Calculated properties

Calculations on a Ni-for-Al substitution in wurtzite AlN (space group No. 186) (charge 0, spin 3/2, about C3v symmetry, nucleus: Al with 4 N at 1.88 to 1.90 Å, 3.11 Å from the atom with the most spin, mean of 6 alike) with r2SCAN on HSE06 geometries yield an aluminum-27 nuclear quadrupole coupling eQV_zz/h of 1.40 MHz and a net spin within the atom's Voronoi cell of 0.007 electrons.